According to PBEsol ΔSCF on r²SCAN geometries, a P–C defect pair (P_S–C_S) in 2H-molybdenum(IV) sulfide (P63/mmc, No. 194) (2H polytype, at the measured lattice, charge -1, atom: Mo with 1 C at 2.01 Å, 4 S at 2.38 to 2.39 Å and 1 P at 2.43 Å, 2.0 Å from the defect) (remark: such values missed their lab check, which had only other elements) has a core-level Mo 3d binding-energy shift (relative to the perfect crystal) of -0.81 eV.